crystal & symmetry & method & signed inversion gap at the HSE06 level (positive if normal, negative if inverted) [eV] & HSE06+SOC band gap [eV] & topological bandgap Eg,topo (HSE06) [eV] \\
\hline
hafnium pentatelluride & No. 63 & HSE06 with spin-orbit coupling & -0.53 & 0.00 & 0.00 \\